Computed values

Cu on In's site in bixbyite In2O3 (space group Ia-3) (in its lowest form at each charge) was studied in DD-r2SCAN (remark: the spin is unsure; not checked against measurements), where its Ω_rel for q = +1 with E_F at the valence-band maximum equals -6.5 Å³ and its relaxation volume of the defect with charge +1, electron chemical potential at the CBM equals -0.8 Å³. Within DD-r2SCAN, Mg on Al's site next to Si on Al's site in wurtzite AlN (space group P63mc) (in its lowest form at each charge) (remark: not checked against measurements) is found to have a V_rel (q = 0) of 1.0 Å³, a formation energy sensitivity to equibiaxial tensile strain in the (001) plane for the defect with charge 0, ∂E_form/∂ε of -35 meV/%, a rate of change of the formation energy with uniaxial-stress tensile strain along [100], q = 0, lowest value over orientations of -22 meV/% and a strain derivative of the defect formation energy for uniaxial stress along [100] (tensile strain positive), charge state 0, maximum over defect orientations of -7 meV/%. Within r²SCAN, the Va_P-Va_Ga complex in zinc-blende GaP (space group No. 216) (ground-state structure at each charge state q) (remark: not checked against measurements) is found to have a V_rel (q = 0) of 0.8 Å³, a formation energy sensitivity to equibiaxial tensile strain in the (001) plane for the defect with charge 0, ∂E_form/∂ε of -5 meV/%, a rate of change of the formation energy with uniaxial-stress tensile strain along [110], q = 0, lowest value over orientations of -20 meV/% and a strain derivative of the defect formation energy for uniaxial stress along [110] (tensile strain positive), charge state 0, maximum over defect orientations of 15 meV/%. The Va_O-Va_O complex in rutile SnO₂ (ground-state structure at each charge state q) was studied in HSE06 (remark: not checked against measurements), where its Ω_rel for q = +2 with E_F at the valence-band maximum equals 2.4 Å³, its relaxation volume of the defect with charge +2, electron chemical potential at the CBM equals 20.0 Å³, its strain derivative of the defect formation energy, dE_f/dε, for biaxial tension in the (001) plane, q = +2, E_F at the VBM equals -145 meV/% and its dE_f/dε (uniaxial stress ∥ [100], tensile ε > 0, q = +2, E_F = E_VBM) equals -30 meV/%. Within RPBE, the Cu_Ni defect in fcc Ni (remark: this method missed its lab check) is found to have a relaxation volume of 1.0 Å³, a slope of the defect formation energy versus biaxial strain in the (111) plane (tensile positive) of -16 meV/% and a formation energy change per unit tensile strain under [100] uniaxial stress of -3 meV/%. Within HSE06, the B_Hf defect in monoclinic HfO₂ (ground-state structure at each charge state q) (remark: not checked against measurements) is found to have an Ω_rel for q = -1 with E_F at the valence-band maximum of 2.1 Å³, a relaxation volume of the defect with charge -1, electron chemical potential at the CBM of 2.1 Å³, a strain derivative of the defect formation energy, dE_f/dε, for biaxial tension in the (001) plane, q = -1, E_F at the VBM of -28 meV/% and a dE_f/dε (uniaxial stress ∥ [100], tensile ε > 0, q = -1, E_F = E_VBM) of -90 meV/%. Within r²SCAN, off-center Cl on the Al site in Al₅Mo (space group No. 167) (aluminum site at Wyckoff position 18e) is found to have a ΔV_rel, 192-site supercell of 10.2 Å³, a shortest defect–Al distance of 2.23 angstrom and a Δr(Cl), displacement of the defect atom from the site centre of 0.83 angstrom. The Hᵢ-Hᵢ complex in zinc-blende AlAs (space group No. 216) (ground-state structure at each charge state q) was studied in DD-r2SCAN (remark: not checked against measurements), where its V_rel (q = 0) equals 4.9 Å³, its lowest (most negative or least positive) strain derivative of the formation energy among defect orientations, (001) biaxial tension, q = 0 equals -38 meV/%, its maximum dE_f/dε over defect orientations for biaxial tensile strain in the (001) plane, charge state 0 equals -19 meV/%, its rate of change of the formation energy with uniaxial-stress tensile strain along [110], q = 0, lowest value over orientations equals -18 meV/% and its strain derivative of the defect formation energy for uniaxial stress along [110] (tensile strain positive), charge state 0, maximum over defect orientations equals -9 meV/%. Within r²SCAN, the Oᵢ-Va_Si complex in diamond cubic Si (space group No. 227) (ground-state structure at each charge state q) is found to have an Ω_rel for q = -1 with E_F at the valence-band maximum of -11.2 Å³, a relaxation volume of the defect with charge -1, electron chemical potential at the CBM of -8.4 Å³, a lowest (most negative or least positive) strain derivative of the formation energy among defect orientations, (001) biaxial tension, charge state -1, Fermi level at the valence band maximum of 16 meV/%, a (dE_f/dε_∥)_max over orientations, (001) biaxial strain, tension positive, q = -1, E_F = E_VBM of 225 meV/%, a strain derivative of the defect formation energy for uniaxial stress along [110] (tensile strain positive), charge state -1, E_F at the VBM, minimum over defect orientations of 8 meV/% and a maximum strain derivative of the defect formation energy over orientations, uniaxial tension along [110], charge state -1, Fermi level at the VBM of 164 meV/%. Antisite–interstitial pair (Lu_Si + Si_i) in LuSi (space group No. 63) (most stable of the geometries considered) was studied in r²SCAN, where its ΔV_rel, 96-site supercell equals 36.0 Å³, its net atomic charge of antisite Lu from Bader analysis equals 0.65 e and its Bader charge of the Si interstitial equals -1.34 e. Within r²SCAN, the Zr_Si defect in CoSi (space group No. 198) is found to have a ΔV_rel, 216-site supercell of 12.1 Å³, a shortest defect–Co distance of 2.47 angstrom and a QTAIM charge of the Zr defect atom of 1.49 e. The Si_Rh defect in RhSi (space group No. 198) was studied in r²SCAN, where its ΔV_rel, 128-site supercell equals 4.5 Å³ and its net atomic charge of antisite Si from Bader analysis equals 0.42 e. Within r²SCAN, Tc on Si's site in beta-Si3N4 (space group P63/m) (in its lowest form at each charge) (remark: not checked against measurements) is found to have an Ω_rel for q = -1 with E_F at the valence-band maximum of 8.6 Å³, a relaxation volume of the defect with charge -1, electron chemical potential at the CBM of 6.2 Å³, a strain derivative of the defect formation energy, dE_f/dε, for biaxial tension in the (001) plane, q = -1, E_F at the VBM of -157 meV/%, a strain derivative of the defect formation energy for uniaxial stress along [100] (tensile strain positive), charge state -1, E_F at the VBM, minimum over defect orientations of -121 meV/% and a maximum strain derivative of the defect formation energy over orientations, uniaxial tension along [100], charge state -1, Fermi level at the VBM of -5 meV/%. Within DD-r2SCAN, the Fᵢ-P_Si complex in 4H-SiC (space group No. 186) (ground-state structure at each charge state q) (remark: not checked against measurements) is found to have a V_rel (q = 0) of 6.1 Å³, a formation energy sensitivity to equibiaxial tensile strain in the (001) plane for the defect with charge 0, ∂E_form/∂ε of -149 meV/%, a rate of change of the formation energy with uniaxial-stress tensile strain along [100], q = 0, lowest value over orientations of -65 meV/% and a strain derivative of the defect formation energy for uniaxial stress along [100] (tensile strain positive), charge state 0, maximum over defect orientations of -49 meV/%. The Ru_Al defect in IrAl (space group No. 221) was studied in r²SCAN, where its ΔV_rel, 216-site supercell equals 2.8 Å³, its shortest defect–Ir distance equals 2.65 angstrom and its QTAIM charge of the Ru defect atom equals -0.01 e. N on O's site next to a vacancy of Mg in MgO (space group Fm-3m) (in its lowest form at each charge) was studied in r²SCAN (remark: not checked against measurements), where its Ω_rel for q = +1 with E_F at the valence-band maximum equals 7.3 Å³ and its relaxation volume of the defect with charge +1, electron chemical potential at the CBM equals 17.1 Å³.